Simulation summary

VTi₃Si₂Ge₂ (space group #47); PBE; theoretical band gap 0.00 eV
BaSb2 (space group Cmmm); SCAN (remark: doubtful: it includes the strain energy of another functional's geometry); energy relative to the P21/m phase 55.22 meV atom⁻¹
Ni₇AuIn₄ (space group #10); SevenNet-l3i5 (machine-learned potential); lowest zone-center optical phonon frequency (negative if imaginary) 17.66 1/cm
MoRuSi (space group F-43m); PBEsol; formation enthalpy -0.24 eV per atom
BiSbS3, sheet; MACE-MPA-0 (machine-learned potential); average two-dimensional elastic modulus E2D 49.63 N/m
LaBiFe2O6 (space group R3), +2% biaxial strain in the (0001) plane, other dimensions held; PBE; largest single-site spin moment (m_max) 3.732 μ_B; average in-plane stress (σxx + σyy)/2 (tensile > 0) 6.243 GPa
MoCoSi (space group #216); r2SCAN (remark: doubtful: it includes the strain energy of another functional's geometry); formation enthalpy -0.16 eV per atom
HfSnSi₂O₈ (space group #6), (001) biaxial strain, ε = +3%; r2SCAN; mh* (harmonic average over directions) 1.784 m₀
InAl₅N₆ (space group #8), ε_[100] = -1%, uniaxial; PBEsol; E_strained − E_unstrained 1.015 meV atom⁻¹; uniaxial stress (tension positive) -2.802 GPa
ScInO₃ (space group #8); LDA; atomic volume 12.2 Å³/atom
Si₂CGe (space group #156); LDA; lattice parameter a 3.421 Å; cell parameter along the c axis 11.72 Å; crystallographic density Dx 3.936 g/cm3; avg. NN distance rNN 2.047 Å; shortest C–X distance (X in the first shell) 1.888 Å; maximum first-shell C–neighbour separation r_max 2.046 Å
Mo₂V₂S₇Se (space group #6), [001] axis strained by -3%, remaining dimensions unchanged; r2SCAN+rVV10; magnetization M 0.15 μB/atom
LaLuAl2O6 (space group Imm2), -1% biaxial strain in the (100) plane; PBEsol; atomic volume 10.3 Å³/atom
TiW (space group Cmmm), +3% uniaxial strain along [010], other dimensions held; PBEsol (remark: without LO-TO splitting); top zone-centre optical mode 224 1/cm
Sc₂ZnPb (space group #123), ε_[100] = +4.5%, uniaxial; LDA; density of states within about 0.2 eV of the Fermi energy 0.707 states/eV per atom; mean carrier speed at the Fermi energy 2.944 10⁵ m/s
SrHf3O6 (space group P4/mmm); PBEsol; density of states within about 0.2 eV of the Fermi energy 0.502 states/eV per atom
Ge2Ga2Te5 (space group R3m), +0.75% biaxial strain in the (0001) plane; rev-vdW-DF2; lattice parameter a 4.126 Å; cell parameter along the c axis 50.42 Å; crystallographic density Dx 6.183 g/cm3; avg. NN distance rNN 2.820 Å; shortest Ge–X distance (X in the first shell) 2.802 Å; relative change in the (0001) interplanar spacing -0.732 %
GaAlN₂ (space group #156), (0001) biaxial strain, ε = +1%; GW (G0W0@PBE); theoretical minimum direct band gap 3.963 eV
Be₃Ti (space group #166), ε_[11-20] = +1.6%, uniaxial; r2SCAN; magnetization M 0.23 μB/atom
Al₃PAs₂ (space group #156); revPBE; theoretical band gap 1.55 eV
Be3CuO4 (space group Amm2); SevenNet-0 (machine-learned potential) (remark: doubtful: the cell is unstable against strain in DFT); shear modulus (VRH average) 54.72 GPa; Young's modulus (Voigt–Reuss–Hill average) 146.9 GPa
SiGe (space group P-3m1), -3% uniaxial strain along [0001]; Tersoff (force field); E_strained − E_unstrained 10.02 meV atom⁻¹; uniaxial stress (tension positive) -5.048 GPa
YInAl₂N₄ (space group #47); PBEsol (remark: doubtful); me* 0.16 m₀
SnSi₅C₆ (space group #156); PBE (remark: without LO-TO splitting); top zone-centre optical mode 908 1/cm